Simulation summary

[DFT (r2SCAN)] CdZnSeTe in R3m, -2.4% biaxial strain in the (10-10) plane: strain energy Es = 8.596 meV per atom, mean in-plane stress σ∥ (positive = tensile) = -1.993 GPa
[MACE-MPA-0 (machine-learned potential)] orthorhombic NbRu3O8 in Cmmm, #65, uniaxially strained by -1.5% along [100]: strain energy Es = 1.661 meV per atom, uniaxial normal stress (compression negative) = -3.177 GPa
[DFT-PBE] orthorhombic Sn3GeO8 in Immm, #71, +1.5% [010]/[100] shear strain: strain energy Es = 0.864 meV per atom, shearing stress = 1.558 GPa
[PET-OMAD-S (machine-learned potential)] orthorhombic Ag3Cu3Sn2 in Pmm2, #25, under biaxial strain of -0.75% in the (001) plane: strain energy Es = 0.825 meV per atom, mean in-plane stress σ∥ (positive = tensile) = -1.117 GPa
[GFN1-xTB (tight binding)] Ga3AlO6 in Cm, -1% uniaxial strain along [001]: strain energy Es = 0.630 meV per atom, uniaxial normal stress (compression negative) = -1.827 GPa
[DFT-PBEsol] trigonal GaAl2As3 in P3m1, #156, under biaxial strain of -1.2% in the (0001) plane: strain energy Es = 3.377 meV per atom, mean in-plane stress σ∥ (positive = tensile) = -1.982 GPa
[PET-OMAD-S (machine-learned potential)] tetragonal MgAg5Cd4 in P4/mmm, #123, under biaxial strain of -1% in the (110) plane: strain energy Es = 1.807 meV per atom, mean in-plane stress σ∥ (positive = tensile) = -1.659 GPa
[CHGNet 0.3.0+D3(BJ) (machine-learned potential)] ZrPtS2Se2 in C2/m, +1% biaxial strain in the (100) plane, other dimensions held: strain energy Es = 1.210 meV per atom, mean in-plane stress σ∥ (positive = tensile) = 0.934 GPa
[DFT (LDA)] GeSb2SeTe3, nanosheet, uniaxially strained by +1% along a shortest lattice vector, transverse dimensions unchanged: strain energy Es = 0.640 meV per atom, in-plane uniaxial stress (+ tensile, − compressive) = 0.996 N/m
[PET-MAD-S 1.6+D3(BJ) (machine-learned potential)] trigonal BaCd2CSe in P3m1, #156, (0001) biaxial strain, ε∥ = +2%, ε⊥ = 0: strain energy Es = 7.186 meV per atom, mean in-plane stress σ∥ (positive = tensile) = 2.357 GPa
[optB88-vdW] rhombohedral WSTe in R3m, #160, under biaxial strain of +1% in the (0001) plane: strain energy Es = 2.824 meV per atom, mean in-plane stress σ∥ (positive = tensile) = 2.002 GPa
[EAM (force field)] orthorhombic Fe2Pt3PdNi2 in Pmm2, #25, uniaxially strained by -1.6% along [001]: strain energy Es = 0.581 meV per atom, uniaxial normal stress (compression negative) = -0.852 GPa
[Stillinger-Weber (force field)] wurtzite zinc monoselenide, under biaxial strain of -2.4% in the (10-10) plane: strain energy Es = 8.890 meV per atom, mean in-plane stress σ∥ (positive = tensile) = -2.724 GPa
[PBE+D3(BJ)] layered α-lithium metaaluminate, uniaxially strained by +1% along [0001]: strain energy Es = 0.615 meV per atom, uniaxial normal stress (compression negative) = 2.574 GPa
[DFT-PBE] In4PAs3 in Pmm2, +3.6% biaxial strain in the (001) plane (remark: doubtful): strain energy Es = 14.65 meV per atom
[GFN1-xTB (tight binding)] cubic dititanium carbide in Fd-3m, #227, (001) biaxial strain, ε∥ = +1%, ε⊥ = 0: strain energy Es = 4.379 meV per atom, mean in-plane stress σ∥ (positive = tensile) = 4.364 GPa
[GFN1-xTB (tight binding)] trigonal InGa3N3Sb in P3m1, #156, (0001) biaxial strain, ε∥ = +2%, ε⊥ = 0: strain energy Es = 8.775 meV per atom, mean in-plane stress σ∥ (positive = tensile) = 4.207 GPa
[DFT-PBEsol] CsAg3O2 in P-3m1, +1.6% biaxial strain in the (0001) plane, other dimensions held: strain energy Es = 1.647 meV per atom, mean in-plane stress σ∥ (positive = tensile) = 0.814 GPa
[PET-OMat-S (machine-learned potential)] CaCu5-type lanthanum pentanickel, under biaxial strain of +3% in the (11-20) plane: strain energy Es = 15.98 meV per atom, mean in-plane stress σ∥ (positive = tensile) = 5.785 GPa
[DFT-PBEsol] monoclinic Sn3GeSi2N8 in Pm, #6, under biaxial strain of +1.5% in the (001) plane: strain energy Es = 3.726 meV per atom, mean in-plane stress σ∥ (positive = tensile) = 3.040 GPa
[DFT-PBE] ScAlO3 perovskite in Pnma, +2.4% biaxial strain in the (001) plane: strain energy Es = 12.75 meV per atom, mean in-plane stress σ∥ (positive = tensile) = 8.927 GPa
[SCAN] cubic lanthanum aluminum oxide in Pm-3m, #221, under biaxial strain of -1.5% in the (110) plane: strain energy Es = 7.890 meV per atom, mean in-plane stress σ∥ (positive = tensile) = -7.650 GPa
[PBE+D3(BJ)] w-boron nitride in P63mc, #186, uniaxially strained by +1% along [0001]: strain energy Es = 1.843 meV per atom, uniaxial normal stress (compression negative) = 10.01 GPa
[MACE-MPA-0 (machine-learned potential)] hexagonal Hf2P in P-62m, #189, under biaxial strain of -1.5% in the (0001) plane: strain energy Es = 7.091 meV per atom, mean in-plane stress σ∥ (positive = tensile) = -4.384 GPa